1. the reaction Ru(acac)3* + O* → Ru(CH3C(O)CHC(CH2)O)(acac)2* + OH* on Ru(0001) precovered with 5.0 O per nm², 1.59 nm² cell, acac: acetylacetonate: RPBE//rev-vdW-DF2 transition-state energy relative to the separately adsorbed reactants 1.01 eV
2. reaction Rh(CH2CHCHCH2)(Cp)* + H* → Rh(CH2CHCHCH2)* + CpH* on Rh(211): rev-vdW-DF2 (remark: this method missed its lab check; the path may rise further; only an estimate, as no saddle converged) transition-state energy relative to the separately adsorbed reactants 2.02 eV
3. MoOCl3* + Si(CH3)3* → MoOCl2* + SiCl(CH3)3* on Mo(110): rev-vdW-DF2 (remark: this method missed its lab check; only an estimate, as no saddle converged) transition-state energy relative to the separately adsorbed reactants 1.87 eV
4. elementary step cyclo[CCCH2CH2CCH(O)CH2CH2]* + O* -> cyclo[CCCH2CH2CH(O)CCHCH2]* + OH* on the Ir(211) surface: optB88-vdW//rev-vdW-DF2 (remark: the same calculation in rev-vdW-DF2 missed its lab check) transition-state energy relative to the separately adsorbed reactants 1.76 eV